rhombohedral ordered In0.5Al0.5Se (No. 160) was studied in DFT (PBEsol), where its a equals 3.715 Å, its lattice parameter c equals 22.67 Å, its theoretical density equals 5.512 g cm⁻³ and its avg. NN distance r_NN equals 2.723 Å.